Calculated properties

orthorhombic KCu$_3$O$_4$ (#65) / r2SCAN+U+rVV10 / largest atomic moment: 0.58 μB / magnetisation: 0.00 T / lead of parallel spins over the best other order: -64.5 meV per magnetic atom
Ti16N19 (Pmm2), no spin / r2SCAN meta-GGA / computed band gap: 0.00 eV